Simulation summary

amorphous gallium zinc oxide with an atomic Ga:Zn ratio of 5:1, O atom (bonded to 2 Ga and 1 Zn; 2.10 Å from the defect) at an O vacancy holding two H (charge +2; as one H on metal and a hydroxyl; the missing O was bonded to 2 Ga and 1 Zn; nearest metals Ga at 1.8 Å, Ga at 2.1 Å, Zn at 2.5 Å, Ga at 2.9 Å and Ga at 3.1 Å) | r²SCAN (remark: such values missed their lab check; a learned potential made the glass) | nuclear quadrupole coupling constant C_Q of ¹⁷O -4.70 MHz | EFG asymmetry parameter η 0.43
hydroxylated bixbyite In2O3(111), with 3.4 bridging OH per nm², reaction O-H* + InCp → O-In* + CpH (first ligand exchange), 1.78 nm² cell | RPBE//r2SCAN+rVV10 (remark: not checked against measurements; a bond of the adsorbed molecule has already changed) | adsorption energy of the reactant before it reacts (negative values mean binding) -0.56 eV
amorphous In-Zn oxide (In:Zn = 5:1), In atom (bonded to 5 O; 2.98 Å from the defect) at an O vacancy holding two H (charge +2; as one H on metal and a hydroxyl; the missing O was bonded to 2 In and 1 Zn; nearest metals Zn at 1.8 Å, In at 2.2 Å, In at 2.5 Å, In at 3.4 Å and In at 3.4 Å) | LAK on r2SCAN geometries (remark: such values missed their lab check, which had only other elements; a learned potential made the glass) | C_Q(¹¹⁵In) 203 MHz
IrAl intermetallic [Pm-3m, No. 221], decohesion between adjacent (111) planes, cleavage between adjacent Al and Ir planes spaced 0.86 Å apart | r²SCAN | areal density of broken bonds 77.4 per nm² | elastic stiffness C′_33 (x′_3 along the plane normal) 439 GPa
PtAl2 [Fm-3m], Cl migration by the interstitial mechanism, at rest Cl takes a site of Pt and pushes that atom out, at the highest saddle for diffusion in three dimensions, Cl next to 2 Al and 2 Pt, host Al displaced off the lattice sites | r²SCAN | d<sub>min</sub>(Cl-Al) 2.26 angstrom | d<sub>min</sub>(Cl-Pt) 2.52 angstrom | Cl offset from the closest perfect-lattice Al position (a vacancy) 1.63 angstrom | Cl jump distance 1.45 angstrom
α-cristobalite SiO2(101) with 4.9 single silanols per nm², band of the O-H stretch of OH bonded to Hf (the 2nd highest in wavenumber of 3 such; one mode per cell) at the reacting site after the step O-Hf(C5H5)(OH)2* + H2O → O-Hf(OH)3* + CpH (earlier: HfCp(NMe2)3 binds at O-H and loses NMe2 as HNMe2, then H2O replaces the grafted group's NMe2 with OH, releasing HNMe2 (twice)), 1.6 nm² cell | GGA-PBEsol (remark: such values missed their lab check in r2SCAN+rVV10; the product may have lower forms) | band position (harmonic approximation) 3766 cm^-1
amorphous indium gallium oxide with an atomic In:Ga ratio of 1:5, In atom (with a share of the trapped electrons; neighbours O at 2.14, 2.22, 2.23 and 2.31 Å; nearest metal Ga at 2.74 Å; 2.18 Å from the defect) at an O vacancy (charge 0; the missing O was bonded to 1 In and 2 Ga; nearest metals Ga at 1.6 Å, Ga at 2.1 Å, In at 2.2 Å, Ga at 3.0 Å and Ga at 3.3 Å) | r²SCAN (remark: not checked against measurements; a learned potential made the glass; with the core hole its sign may differ) | initial-state ΔBE(In 1s) vs. the In mean in the defect-free film 0.26 eV | ΔE<sub>B</sub>(In 1s, initial state) with respect to the same site in the defect-free cell 0.01 eV
metathesis reaction SiHCl<sub>3</sub> + BBr<sub>3</sub> → SiBrCl<sub>3</sub> + BHBr<sub>2</sub> in the gas phase | ωB97M-V//ωB97X-D3(BJ) (remark: not checked against measurements) | 298 K activation enthalpy for the singlet channel measured from the separated-reactant asymptote 105.0 kJ mol⁻¹
amorphous indium zinc oxide with an atomic In:Zn ratio of 1:2, In atom (bonded to 6 O; 3.48 Å from the defect) at an O vacancy holding one H (charge +1; as H on metal; the missing O was bonded to 4 Zn; nearest metals Zn at 1.9 Å, Zn at 1.9 Å, Zn at 2.4 Å, Zn at 3.1 Å and Zn at 3.2 Å) | LAK on r2SCAN geometries (remark: such values missed their lab check, which had only other elements; a learned potential made the glass; the sign means little, as η is near 1) | C_Q(¹¹⁵In) -190 MHz
decomposition of surface-bound MoOCl<sub>4</sub> to surface-bound MoOCl<sub>3</sub> and Cl on Mo(110) with 10.7 coadsorbed O atoms per nm², supercell area of 1.12 nm² | rev-vdW-DF2 (remark: this method missed its lab check on clean surfaces' barriers; the layer rearranges into a higher form than its reference, and a lower one may exist; an adsorbed state may be short-lived; it may split as it lands; a ligand has nearly left the adsorbed molecule; the layer has a lower arrangement that the search missed; the barrier may be far too high, as the path may not begin at the reactant's lowest pose; a lower path, on which other bonds change too, may exist) | activation barrier for the back reaction starting from separately adsorbed products 2.02 eV
TiF<sub>4</sub>(ads) on C54-TiSi<sub>2</sub>(111) (Si-term., 13.2 F/nm² preadsorbed), supercell area of 1.36 nm² | rev-vdW-DF2 (remark: the surface itself rearranges; the layer rearranges into a lower form than its reference; an adsorbed state may be short-lived; the layer has a lower arrangement that the search missed; the search may have missed a lower arrangement of the layer; may include a further rebuilding of the surface; the layer is metastable) | longest intra-adsorbate Ti-F bond length 1.76 angstrom
amorphous gallium zinc oxide with an atomic Ga:Zn ratio of 2:1, Ga atom (bonded to 4 O; 3.57 Å from the defect) at an O vacancy holding one H (charge +1; as H on metal; the missing O was bonded to 2 Ga and 1 Zn; nearest metals Ga at 1.7 Å, Zn at 1.8 Å, Ga at 3.0 Å, Zn at 3.3 Å and Ga at 3.5 Å) | LAK on r2SCAN geometries (remark: such values missed their lab check; a learned potential made the glass) | NQCC C_Q for Ga-71 -6.7 MHz